formula, symmetry, system, experimental value, method, calculated band gap [eV]
ZnTe, F-43m, +1.5% biaxial strain in the (111) plane, "unstrained ZnTe (cubic, F-43m): band gap 2.26 eV (300 K)", MS2, 1.4
In2GaAlP4, Cm, -2.4% biaxial strain in the (100) plane, "unstrained Al0.25Ga0.25In0.5P (alloy, F-43m): band gap 2.25 eV (disordered alloy, at direct-indirect crossover composition)", evGW0@PBEsol, 1.6